{"formula": "Te2Ti", "case": "2D form", "xc": "r2SCAN+SOC", "lowest zone-center optical phonon frequency (negative if imaginary) [cm-1]": 97.65}